First-principles data

[r²SCAN+rVV10] clean rutile TiO2(110), F atom (in F4Mo; bonded to Mo, and to Ti of the surface) of reacted MoF6 (split into F4MoO (with O from the slab, on O and Ti) and 2 × F (on Ti)), surface coverage 0.87 nm⁻² (remark: other products may be lower): bond length d(F-Mo) = 2.26 Å, interatomic distance of the F-Ti bond (adsorbate to substrate) = 1.87 Å, height above the topmost non-hydrogen atom of the adsorbate-free surface = 0.6 Å